Computed values

compound, space group, case, functional, E_vac − E_VBM [eV]
Cu₂HgGeS₃Te(0 1 0) surface, Cm, film 11.9 angstroms in thickness, r²SCAN+SOC, 5.53
InPbClI₂, -, two-dimensional crystal, LDA, 5.71
In4GaN5, Imm2, "(100) surface, 3.4 Å film", HSE06, 5.84
Rb2YScS4, -, "(11-20) film, about 8 Å thick", r2SCAN, 4.60
Ba3SiO, Pnma, "(001) surface, 7.4 Å film", r2SCAN, 1.77
niobium gallium fluoride NbGaF₆, Fm3̄m, "(0 0 1) slab, film 4.5 angstroms in thickness", PBEsol, 8.24
In₃NP₂(1 0 0) surface, Imm2, film 7.9 angstroms in thickness, LDA, 5.42
mercury zinc telluride Hg₃Zn₂Te₅, I4̄m2, "(1 0 0) slab, film 8.9 angstroms in thickness", HSE06, 5.41
MgBrAt, C2/m, "two-dimensional crystal, number of layers: 1", rVV10, 5.85
hafnium zirconium sulfide HfZrS₄, C2/c, "two-dimensional crystal, number of layers: 1", rev-vdW-DF2, 6.64
francium silver gold chloride Fr₂AgAuCl₆, I4/mmm, "(1 0 0) slab, film 3.6 angstroms in thickness", PBEsol, 6.20
Al₅NAs₄(0 1 0) surface, Cm, film 7.7 angstroms in thickness, vdW-DF3-opt2, 5.49
potassium sulfide K₂S₃, Cmc2₁, "(1 0 0) slab, film 3.6 angstroms in thickness", LDA, 4.61
strontium tin oxide Sr₂SnO₄, Cmce, "(1 1 0) slab, film 10.4 angstroms in thickness", HSE06, 6.03
PbCN₂, Pnma, "two-dimensional crystal, number of layers: 1", r²SCAN+rVV10, 4.66
CaInClBr2, Cmcm, "(100) surface, 8.5 Å film", HSE06, 6.13